Simulation summary

Compound	Symmetry	Case	Functional	Remark	Result
YPt2Pd3	R-3m	(0001) surface, 21.1 Å film	vdW-DF3-opt1	-	E_vac − EF 4.43 eV
orthorhombic TaV₅CrGa	Pmm2, #25	-	r²SCAN	-	transverse wave speed cT in a polycrystalline solid 3.032 km s⁻¹; elastic Debye temperature θD 422.3 K
orthorhombic Ta₂NbMoS₈	Pmm2, #25	substitutional Te on the S site (next to 2 Mo and 1 Ta), on 1 of 16 sublattice sites	TASK	-	density of states N(E) averaged over approximately EF ± 0.4 eV 0.456 states/eV per atom
ZnAl3	C2/m	(010) surface, 7.0 Å film	vdW-DF3-opt1	-	E_vac − EF 4.24 eV
rhombohedral NaLa₂FeO₆	R3̄, #148	-	r2SCAN+rVV10	-	theoretical widest gap in the density of states around EF 1.401 eV; theoretical gap between the highest occupied and lowest unoccupied levels 1.401 eV
tetragonal Ba₂IrAgN	P4/mmm, #123	-	HSE06	-	density of states N(E) averaged over approximately EF ± 0.4 eV 0.339 states/eV per atom
Y2Pd6B	R-3m	-	mBEEF	doubtful: it includes the strain energy of another functional's geometry	E_form -0.91 eV per atom
monoclinic ordered Cd₂Ge₀.₅Si₀.₅O₄	P2/m, #10	neutral antisite Si on the Cd sublattice (site 1 of 2), pure-element reservoirs, 28-atom supercell	r²SCAN	-	ΔEf 0.68 eV
monoclinic Cu₂SiTe₃	Cc, #9	substitutional As on the Te site (site 3 of 3), on 1 of 18 sublattice sites	HSE06	-	theoretical widest gap in the density of states around EF 0.867 eV; theoretical gap between the highest occupied and lowest unoccupied levels 0.000 eV
orthorhombic Sr₃Mg₂Au₃Sn	Amm2, #38	(010) slab, film thickness 13.5 Å	WC	-	density of states N(E) averaged over approximately EF ± 0.2 eV 0.636 states/eV per atom
monoclinic ordered Hg₀.₂Zn₀.₈S₀.₂Te₀.₅Se₀.₃	C2, #5	-	r²SCAN	-	harmonic average of the effective mass of holes over crystal directions 0.241 m_0; median optical excitation energy 4.889 eV; excess enthalpy over a mechanical mixture of I4̄m2 HgZn₄SSe₄ and I4̄m2 HgZn₄STe₄ 12.61 meV atom⁻¹
tetragonal Ta₂Si	I4/mcm, #140	substitutional Rh on the Si site, on 1 of 8 sublattice sites	r²SCAN	-	cell parameter a 6.206 Å; c 5.037 Å; mean dopant-site bond length (CN = 10) 2.625 Å; change in average atomic volume 1.001 %